Computed values

Crystal & Space group & Case & Method & Remark & Result & experiment \\
\hline
InGa3As4 & P-43m & Mg substitutional on In, under the most favorable growth conditions for the defect & r2SCAN+rVV10 with HSE06 band edges & - & defect formation energy with EF halfway between the VBM and CBM 0.43 eV & - \\
Ba2TeSe2 & I4/mmm & P substitutional on Se & r2SCAN+rVV10 with HSE06 band edges & - & no. of unpaired e⁻ (charge +1) 2; no. of unpaired e⁻ (charge 0) 1; no. of unpaired e⁻ (charge -1) 0.00 & - \\
MnFe3B4 & Pmm2 & (001) surface, terminated by Fe over B, B, Fe and Mn & DFT-r2SCAN & - & work function Φ 4.53 eV & - \\
ZnSiAsP & I212121 & vacancy on the Si sublattice & r2SCAN with HSE06 band edges & further charges may be stable & (+2/+1) level relative to the valence band maximum 0.33 eV; (+2/+1) level's depth below the conduction band minimum 1.49 eV; (+1/0) level relative to the valence band maximum 0.57 eV; (+1/0) level's depth below the conduction band minimum 1.25 eV; (0/−2) level relative to the valence band maximum 1.41 eV; (0/−2) level's depth below the conduction band minimum 0.41 eV & - \\
LaInPO & R-3m & (0001) surface, terminated by O over La & DFT-r2SCAN & - & surface energy σ 0.90 J m-2 & - \\
cubic Y2O3 & - & pair made of a Ge substitutional on Y and a Hf substitutional on Y & PBE0 & - & (+2/0) level relative to the valence band maximum 3.70 eV; (0/−1) level relative to the valence band maximum 5.18 eV; (−1/−2) level relative to the valence band maximum 5.48 eV & - \\
ZrTi2N4 & Cmcm & (001) surface, terminated by half a plane of ZrN over N & DFT-r2SCAN & - & surface energy σ 1.67 J m-2 & - \\
CaMg3GeN4 & Cm & Li on Ca's site & r2SCAN with HSE06 band edges & further charges may be stable & (0/−1) level relative to the valence band maximum 0.68 eV; (0/−1) level's depth below the conduction band minimum 1.65 eV & - \\
SrBiO2Br & Cmcm & Pb on Bi's site & r2SCAN with HSE06 band edges & - & no. of unpaired e⁻ (charge +1) 0.00; no. of unpaired e⁻ (charge 0) 1; no. of unpaired e⁻ (charge -1) 0.00 & - \\
InGaZnO4 & P2/m & pair made of a N substitutional on O and a Sn substitutional on Ga, ordered arrangement of the alloy atoms & PBE0 & - & (+1/0) level relative to the valence band maximum 1.70 eV & - \\
Ba4WN4Cl2 & P21/m & (001) surface, ending in Ba over Cl, from the bulk band edges & DFT-HSE06 & - & EA 0.05 eV & - \\
CdxCr1−xSe (x = 0.75) & P63mc & configurationally random alloy & r2SCAN+rVV10 & - & mean atomic volume 27.1 A^3/atom & - \\
L10 NiZn & - & (001) surface, terminated by half a plane of Zn over Ni & DFT-r2SCAN & - & perpendicular relaxation of the outermost zinc atoms away from the slab's central plane -0.26 Å & - \\
Fe7Sn8 & P2/m & (001) surface, terminated by half a plane of Fe over Sn & DFT-r2SCAN & - & work function Φ 3.89 eV & - \\
K6Si2OS6 & P21/c & (010) surface, terminated by K over S and K, from the bulk band edges & r2SCAN+rVV10 & - & EA 0.02 eV & - \\
C & Fd-3m & O on C's site & DFT-r2SCAN & - & (+2/+1) level relative to the valence band maximum -0.09 eV; (+1/0) level relative to the valence band maximum 1.52 eV; (0/−1) level relative to the valence band maximum 3.53 eV; (−1/−2) level relative to the valence band maximum 4.61 eV & C60 (Fm-3m): defect level below the conduction band = 0.3 eV (film, for O, acceptor-like recombination centre) \\
Co21Ga0.5Hf1.5B6 & Fm-3m & random alloy & DFT-r2SCAN & - & average first-neighbour Co–Ga interatomic distance 2.39 Å; average first-neighbour Co–Hf interatomic distance 2.48 Å & - \\
BaSrGa3 & Cmcm & (131) surface, terminated by Ga over Ga and Ba & DFT-r2SCAN & - & isotropic surface stress f (tensile positive) 0.6 N/m & - \\
sinoite (Si2ON2) & - & Cr interstitial, under the most favorable growth conditions for the defect & r2SCAN with HSE06 band edges & - & defect formation energy with EF halfway between the VBM and CBM 2.66 eV & - \\
SrAu5 & P6/mmm & (10-10) surface, ending in half a plane of Au over 2 Au and, on the other side, ending in half a plane of Au over SrAu & DFT-r2SCAN & - & mean E_surf 0.87 J m-2; average of the principal surface stresses (mean of both faces, tension positive) 1.3 N/m & - \\
Sr2Mn2O5 & Pbam & (110) surface, terminated by MnO over Sr & r2SCAN+U & - & perpendicular relaxation of the outermost manganese atoms away from the slab's central plane -0.09 Å; perpendicular relaxation of the outermost oxygen atoms away from the slab's central plane 0.06 Å & - \\
MgAu4Al & C2/m & (001) surface, terminated by half a plane of Al over Au & DFT-r2SCAN & - & surface energy σ 1.08 J m-2 & - \\
SrMoO4 & P21/c & Cl substitutional on O, 4e site at (0.34, 0.6, 0.01), most favorable growth conditions for the defect & r2SCAN with HSE06 band edges & further charges may be stable & defect formation energy with EF halfway between the VBM and CBM 0.87 eV & - \\
scheelite-type ZrSiO4 & - & vacancy on the Si sublattice, under the most favorable growth conditions for the defect & r2SCAN with HSE06 band edges & further charges may be stable & defect formation energy with EF halfway between the VBM and CBM 3.60 eV & - \\